DFT results

[RPBE] LiPt₄CuZnAl [P4/mmm, No. 123] (remark: −0.60 eV on another face): energy of adsorption of OH (GGA-RPBE) = -0.08 eV
[RPBE] Ti4Au3TlC2 [P-6m2], (0001) surface: energy of adsorption of OH (GGA-RPBE) = 0.93 eV
[RPBE] LaMg₂Ru(010) slab [Cmcm, No. 63]: energy of adsorption of OH (GGA-RPBE) = -1.64 eV, ΔE_Cl (RPBE) = -2.37 eV, relative adsorption energy E_ad(Cl) − E_ad(OH) at the RPBE level = -0.73 eV
[RPBE] ZrCu₂As₂(01-11) slab [P-3m1, No. 164], slab: large: energy of adsorption of OH (GGA-RPBE) = -0.62 eV, energy of adsorption of H₂O (GGA-RPBE) = -0.43 eV, E_ads(OH) − E_ads(H₂O) (RPBE) = -0.19 eV
[RPBE] Ti₇MoN₈(001) slab [Cmmm, No. 65]: energy of adsorption of OH (GGA-RPBE) = -0.67 eV
[RPBE] Ni₈PdPt₃Ir₄O₃₂(210) slab [P2, No. 3]: energy of adsorption of OH (GGA-RPBE) = 0.59 eV
[RPBE] Mg3BeGa5 [P321], slab: large: energy of adsorption of OH (GGA-RPBE) = -1.59 eV
[RPBE] famatinite Cu3SbS4 [I-42m]: energy of adsorption of OH (GGA-RPBE) = 0.78 eV
[RPBE] NaTh₂Ga₂Ge₂N₂(0001) slab [P-3m1, No. 164]: energy of adsorption of OH (GGA-RPBE) = -1.59 eV
[RPBE] MgCuGaSn₃As₆ [P-42m, No. 111] (remark: relaxed again to a volume 8% larger than its try's): energy of adsorption of OH (GGA-RPBE) = 0.14 eV
[RPBE] Ge₂₈Sb₃(02-21) slab [R3m, No. 160] (remark: relaxed again to a volume 9% larger than its try's): energy of adsorption of OH (GGA-RPBE) = -0.38 eV
[RPBE] Mg2Cr8Ir4Pd9Ag [P4/mmm], (001) surface: energy of adsorption of OH (GGA-RPBE) = -0.49 eV, energy of adsorption of HCOO (GGA-RPBE) = -1.49 eV, E_ads(OH) − E_ads(HCOO) (RPBE) = 1.00 eV